DFT results

crystal, system, method, remark, oxygen K-edge XAS onset (0.25 Mb cross-section threshold) [eV], spectral centroid E_c of the oxygen K-edge absorption in the range 528 to 548 eV [eV], photon energy of the 1st of 3 absorption maxima at the oxygen K edge [eV], O K-edge absorption peak energy (2nd of 3 peaks) [eV], energy of the 3rd of 3 peaks in the O K-edge XAS spectrum [eV]
low-density a-InGaZnO4 (ρ = 4.75 g/cm³), "O atom (neighbours Ga at 1.82 Å (which has 4 O), Zn at 1.86 Å (3 O), Zn at 1.88 Å (3 O); 3.32 Å from the defect) at an O vacancy (charge 0; the missing O was bonded to 1 In, 1 Ga and 1 Zn; nearest metals In at 1.7 Å, Ga at 1.7 Å, Zn at 2.4 Å, Ga at 3.0 Å and Zn at 3.7 Å), 1 eV smearing, energy calibration from the experimental ZnO peak position", r2SCAN with a full core hole, such values missed their lab check; a learned potential made the glass, 532.58, 538.78, 534.2, 537.0, 543.2